Computed values

Q: What does r2SCAN+rVV10 give for an MFM capacitor at V = 0 (film: Pca21 Hf0.5Zr0.5O2 (001), both electrodes: Mo (110)) (8 cation planes thick, ordered alloy, bcc Mo strained to fit the film, abrupt single-domain model, polarization counted from cubic fluorite, with Y in place of all the outermost cations and 1/2 O removed for each outermost cation at its top interface, polarized away from the top interface, at the interface that the polarization points toward) (remark: not checked against measurements; the film reconstructed here)?
A: The areal density of contacts between zirconium in the film and molybdenum in the electrode is 13.9 per nm², the minimum distance between Zr in the film and Mo in the electrode is 2.83 angstrom and the average contact length d_avg from zirconium in the film to molybdenum in the electrode is 3.23 angstrom.

Q: What does r2SCAN+rVV10 give for (001)-oriented polar orthorhombic Hf0.5Zr0.5O2 (space group Pca2_1) between short-circuited molybdenum-terminated MoN(0001) electrodes (8 cation planes thick, ordered alloy, NiAs-type MoN strained to fit the film, abrupt single-domain model, polarization counted from cubic fluorite, at the interface that the polarization points away from) (remark: not checked against measurements; the electrode is strained by up to 8.1%)?
A: The areal density of contacts between zirconium in the film and molybdenum in the electrode is 11.4 per nm², the minimum distance between Zr in the film and Mo in the electrode is 3.14 angstrom and the average contact length d_avg from zirconium in the film to molybdenum in the electrode is 3.31 angstrom.